Simulation summary

* RP Ba<sub>3</sub>Hf<sub>2</sub>O<sub>7</sub>, stress-free, space group I4/mmm, the ideal Ruddlesden-Popper cell's axes a ≤ b: r2SCAN+rVV10 (remark: this method missed its lab check) proportion of the ionic dielectric response along a arising from the soft phonon 0.36, relative contribution of the soft mode to the lattice dielectric constant along b 0.36